With DFT-r2SCAN, we obtain for an O atom (bonded to 2 Ga and 2 Zn; 2.84 Å from the defect) at an O vacancy (charge 0; the missing O was bonded to 1 In, 1 Ga and 1 Zn; nearest metals In at 1.7 Å, Ga at 1.7 Å, Zn at 2.4 Å, Ga at 3.0 Å and Zn at 3.7 Å) in low-density amorphous InGaZnO4 (4.75 g/cm³) (remark: such values missed their lab check; a learned potential made the glass) a quadrupole coupling C_Q of ¹⁷O of 2.96 MHz and a field-gradient asymmetry η of 0.41.